Ti4CN3 [P4/mmm, no. 123] was studied in PBE, where its a-axis lattice constant equals 3.017 Å and its unit-cell edge length c equals 8.539 Å.

Within r2SCAN, Ga5As4Sb(11-20) [R3m, no. 160] (6.1 Å thick film) is found to have an E_vac − E_VBM of 5.1 eV.

The (11-20) surface of InAl2P3 [P3m1] (8.0 Å film) was studied in HSEsol, where its computed smallest valence-to-conduction band gap at the same k-point equals 2.284 eV.

Within r2SCAN+rVV10, In3GaSe3S [Pm, no. 6] (remark: without LO-TO splitting) is found to have an ω_max(Γ) of 303 cm⁻¹.

Within r2SCAN, the (100) surface of AlSb [Cmcm] (5.5 Å film) is found to have an E_vac − E_VBM of 5.1 eV. As measured, AlSb (phase not stated) has an ionisation energy of 5.22 eV (photothreshold).

Heusler Ni2MnSn(110) [Fm-3m, no. 225] (6.3 Å thick film) was studied in PBEsol, where its magnetization M equals 1.1 μ_B/atom.

Within vdW-DF2, a N-on-O substitution in cubic BaZrO3 [Pm-3m, no. 221] (dopant: N, 16.7%) is found to have a computed widest gap in the density of states around EF of 1.716 eV and a computed electronic gap between occupied and empty levels of 0.000 eV. As measured, undoped BaZrO3 (cubic perovskite, Pm-3m) has a band gap of 5.3 eV.

Within PBE+D3(BJ), a 2D form of VPt3Se8 [P-3m1, no. 164] (layer count 1) is found to have a DOS near EF (about ±0.2 eV) of 0.330 states/eV per atom, a spin polarization near EF of 78.99 % and a largest single-site spin moment (m_max) of 1.254 μ_B.

Within HSE06@PBE, Hf2ZrS6 [R-3, no. 148] is found to have a computed VBM–CBM gap of 1.7 eV.

Li2NbBiO6 [R-3] was studied in PBEsol, where its electron effective mass m* equals 0.72 m0.

The (11-20) surface of TaMoC2 [P-6m2] (7.4 Å film) was studied in PBEsol, where its DOS near EF (about ±0.2 eV) equals 0.602 states/eV per atom.

A 2D form of ZnCd3Se4 [I-42m, no. 121] (thickness of 5 layers) was studied in PBE+D3(BJ), where its hole eff. mass (directional harmonic avg.) equals 0.276 m0.

Within RPBE, a (001) thin film of HfZrO4 (~8 Å thick ({101} of the parent tetragonal lattice)) is found to have an E_vac − E_CBM of 2.7 eV.

A neutral Au vacancy defect (8-fold site) in SrAu5 [P6/mmm, no. 191] (cell size N_atoms = 54) was studied in r2SCAN, where its average outward displacement of the defect's nearest neighbors equals -0.082 Å and its maximum displacement of a host atom from its unrelaxed position equals 0.089 Å.

CsCuHfN2 [P-4m2, no. 115] was studied in PBE, where its cell volume per atom equals 20 Å3/atom.

An In-on-W substitution in NbWSe2Te2 [P3m1, no. 156] (sublattice concentration 1/4) was studied in PBE (remark: doubtful: it includes the strain energy of another functional's geometry), where its substitution energy equals 2.4 eV.